Computed values

Sr3Ga2Se6 [I4/mmm, tetragonal] by DFT-HSE06 => calculated band gap 0.0 eV
Sc2BiSb [P63/mmc, hexagonal] by DFT-r2SCAN => calculated band gap 0.0 eV
Mg3NbIr4 [I4/mmm, tetragonal] by mBEEF => density of states within about 0.4 eV of the Fermi level 0.260 states/eV per atom
BaSrZr2O6 [Pmm2, orthorhombic] by DFT-PBEsol (remark: without LO-TO splitting) => highest zone-center phonon 753 cm-1
WMoO5 [Pmma, orthorhombic] by rVV10 => density of states within about 0.4 eV of the Fermi level 0.472 states/eV per atom
Ba9Ge4O [I4/m, tetragonal], +0.5% [001] uniaxial strain by DFT-HSE06 => calculated band gap 0.4 eV
Ag2O3 [Fdd2], +2% biaxial strain in the (100) plane, other dimensions held by DFT-HSE06 => calculated smallest direct gap 1.823 eV
Hg2Zn4SeTe5 [P3m1, trigonal] by DFT-HSE06 => volume 30 Å³/atom